First-principles data

## WO3 in Pm-3m, no. 221, biaxial ε_∥ = -0.5%, (001) plane
GGA-PBEsol results
E_strain: 1.630 meV per atom
direction-averaged in-plane stress σ_ip (positive for tension): -3.515 GPa

## MnZnO2 in P3m1, no. 156, biaxial ε_∥ = +3%, (0001) plane
SevenNet-l3i5 (machine-learned potential) results
E_strain: 8.955 meV per atom
direction-averaged in-plane stress σ_ip (positive for tension): 3.505 GPa

## Ge2Si3C3Sn2 in R3m, -1% biaxial strain in the (0001) plane
PET-OMat-S (machine-learned potential) results
E_strain: 2.237 meV per atom
direction-averaged in-plane stress σ_ip (positive for tension): -2.130 GPa

## Ga2SeS, sheet, -0.5% biaxial strain in its plane
GGA-PBE results
E_strain: 0.503 meV per atom
average in-plane stress σ_2D (+ tensile, − compressive): -0.475 N/m

## Ta2O5 in Pbam, +2.4% shear strain between [100] and [010]
PET-OMat-S (machine-learned potential) results
E_strain: 0.633 meV per atom
τ: 0.476 GPa

## MgZn2O3 in Cmc21, +1.5% shear strain between [010] and [100]
MACE-MPA-0 (machine-learned potential) results
E_strain: 0.354 meV per atom
τ: 0.614 GPa

## MnZnTe2 in P-4m2, no. 115, biaxial ε_∥ = +0.75%, (001) plane
MACE-MPA-0 (machine-learned potential) results
E_strain: 0.492 meV per atom
direction-averaged in-plane stress σ_ip (positive for tension): 0.335 GPa

## Na2SiO3 in Cmc2_1, no. 36, biaxial ε_∥ = +1.2%, (010) plane
GGA-PBEsol results
E_strain: 1.120 meV per atom
direction-averaged in-plane stress σ_ip (positive for tension): 1.338 GPa

## In2Ga2Sb3P in R3m, no. 160, +4.5% strain applied along the [11-20] axis
DFT-LDA results
remark: doubtful: it includes the strain energy of another functional's geometry
E_strain: 19.79 meV per atom

## ordered Sc0.6Ga0.4N in I4/mmm, no. 139, (100) biaxial strain, ε_∥ = +3%, ε_⊥ = 0
PET-MAD-S 1.6 (machine-learned potential) results
E_strain: 29.21 meV per atom
direction-averaged in-plane stress σ_ip (positive for tension): 13.74 GPa

## beta-Si3N4, (0001) biaxial strain, ε_∥ = +2.4%, ε_⊥ = 0
MACE-MPA-0 (machine-learned potential) results
E_strain: 20.96 meV per atom
direction-averaged in-plane stress σ_ip (positive for tension): 12.52 GPa

## In4Al4As7Sb in Pm, -0.5% biaxial strain in the (001) plane
MACE-MPA-0 (machine-learned potential) results
E_strain: 0.267 meV per atom
direction-averaged in-plane stress σ_ip (positive for tension): -0.320 GPa

## MoS2, sheet, -0.8% uniaxial strain in its plane, at right angles to a shortest lattice vector
DFT-LDA results
E_strain: 0.956 meV per atom
σ_2D (uniaxial, tensile positive): -1.253 N/m

## stannite Cu2HgGeS4, +1.5% strain applied along the [110] axis
SevenNet-0+D3(BJ) (machine-learned potential) results
E_strain: 0.833 meV per atom
uniaxial stress (tension positive): 0.919 GPa

## ordered Sc0.75In0.25N in P-43m, no. 215, biaxial ε_∥ = +0.5%, (111) plane
GGA-PBE results
E_strain: 0.500 meV per atom
direction-averaged in-plane stress σ_ip (positive for tension): 1.185 GPa

## GeSi3 in P3m1, +3% biaxial strain in the (0001) plane, other dimensions held
Tersoff (force field) results
E_strain: 25.02 meV per atom
direction-averaged in-plane stress σ_ip (positive for tension): 6.069 GPa